Calculated properties

P_Ru substitutional defect in amorphous Ru₅₀Zr₅₀, unweighted average over sites | RPBE on r2SCAN geometries (remark: the same calculation in r2SCAN missed its lab check; a learned potential made the glass; sites were chosen for an easy hop of the host's atom) | vacancy-hop activation energy relative to Ru self-diffusion (migration barrier difference minus binding energy): -0.42 eV
Zn on Ru's site in amorphous Ru80P20, mean over sites | PBEsol on r2SCAN geometries (remark: the same calculation in r2SCAN missed its lab check; a learned potential made the glass; sites were chosen for an easy hop of the host's atom) | vacancy-hop activation energy relative to Ru self-diffusion (migration barrier difference minus binding energy): -0.94 eV
Ag_Ru substitutional defect in amorphous Ru₅₀Ti₅₀, unweighted average over sites | RPBE on r2SCAN geometries (remark: the same calculation in r2SCAN missed its lab check; a learned potential made the glass; only 2 sites gave a value; sites were chosen for an easy hop of the host's atom) | vacancy-hop activation energy relative to Ru self-diffusion (migration barrier difference minus binding energy): -0.44 eV
In_Ru substitutional defect in amorphous Ru₅₀Ti₅₀, unweighted average over sites | r²SCAN (remark: this method missed its lab check; a learned potential made the glass; some hops end in hardly any well; sites were chosen for an easy hop of the host's atom) | vacancy-hop activation energy relative to Ru self-diffusion (migration barrier difference minus binding energy): -0.56 eV